Computed values

With r²SCAN+rVV10, we obtain for H2 adsorbed on bare Si0.5Ge0.5(100), with buckled dimers (p(2×2)) (coverage 0.82 per nm², intact) (remark: one random arrangement of the alloy) a shortest non-bonded adsorbate H to surface Si distance of 3.34 angstrom and a maximum change in H–H bond length upon adsorption of 0.005 angstrom.
With r²SCAN+rVV10, we obtain for SiMe4 adsorbed on α-quartz SiO2(0001) with 9.7 geminal silanols per nm² (undissociated, 0.70 molecules/nm²) a shortest non-bonded adsorbate H to surface Si distance of 3.10 angstrom.